Calculated properties

Task: estimate the SOGGA result for Al3CuIr2Ru2 in R-3m, #166.
Answer: DOS near EF (about ±0.2 eV) 0.682 states/eV per atom

Q: What does HSE06 hybrid DFT give for a Sn dopant on a Si site in LaRhSi in P213, #198 (1 in 8)?
A: The DOS near EF (about ±0.4 eV) is 0.317 states/eV per atom.

Q: What does r²SCAN+D3(BJ) give for Ga2Te5 in C2/m?
A: The bulk modulus B0 is 22 GPa.

Q: What does DFT (PBEsol) give for In substituting for Al (5-fold site) in BaAl4 in I4/mmm (under -1.5% of biaxial strain in the (001) plane, 1 in 20)?
A: The DOS near EF (about ±0.4 eV) is 0.313 states/eV per atom.